Computed values

amorphous InGaZnO_x (In/Ga/Zn molar ratio 3/1/2), mean spectrum of 8 random O atoms, defect-free, quenched sample 4, 1 eV broadening, energy scale calibrated to ZnO's measured peak | r²SCAN with a full core hole (remark: such values missed their lab check; a learned potential made the glass) | O K-edge onset energy (σ = 0.25 Mb): 531.46 eV | center of gravity of the O K-edge absorption from 528 to 548 eV: 538.47 eV | E<sub>peak</sub> (O K-edge XAS, peak 1 of 2): 534.5 eV | energy position of oxygen K-edge XANES peak 2 of 2: 537.3 eV
amorphous SiO<sub>2</sub> with 4.1 OH per 100 Å² of surface, reaction [CHO2]* + Mo(CO)6 → [CHO2]Mo(CO)5* + CO at a full inhibitor layer of HCOOH (bound by HCOOH + OH* → CHO2* + H2O; 4.1 per nm²), 1.45 nm² cell, gas at 10 Pa | transition-state theory on optB88-vdW//r²SCAN+rVV10 (remark: not checked against measurements; from a constrained structure, not a true saddle; one patch of a glass that a learned potential made; the slab has a lower form; with estimated vibrations) | Arrhenius activation energy of the reaction from the adsorbed state at 250 °C: 1.34 eV | decadic logarithm of the rate coefficient in s⁻¹ for reaction out of the adsorbed state at 250 °C: -0.1 | log10 of the reverse rate constant in s⁻¹ at 250 °C: 7.1 | log10 of the reaction probability at 250 °C: -10.9